Computed values

We ran SevenNet-0 (machine-learned potential) on MoN in P63/mmc (-2.4% biaxial strain in the (11-20) plane) and found that its strain energy Es is 19.33 meV atom⁻¹ and its mean in-plane stress σ∥ (positive = tensile) is -12.46 GPa.

We ran BEEF-vdW on antiperovskite manganese copper nitride (remark: not the ground state) and found that its volume per atom is 12 Å³ per atom.